{"compound": "beta-Ga₂O₃", "system": "H-Be pair (Hᵢ–Be_{Ga}), charge 0, on the Ga site with 4 O at 1.84 to 1.87 Å, atom: Be with 4 O at 1.60 to 1.94 Å, part of the defect", "method": "HSE06 ΔSCF on r2SCAN geometries", "remark": "such values missed their lab check, which had only other elements", "core-level Be 1s binding-energy shift (relative to Be on Ga's site at charge -1) [eV]": 0.63}
{"compound": "h-BN", "system": "Be-B pair (Be_{B}–B_{N}), at the measured lattice, charge +3, atom: Be with 3 N at 1.73 to 1.78 Å and 1 B at 2.00 Å, part of the defect", "method": "PBEsol ΔSCF on r2SCAN geometries", "remark": "such values missed their lab check, which had only other elements", "core-level Be 1s binding-energy shift (relative to Be on B's site at charge -1) [eV]": 7.73}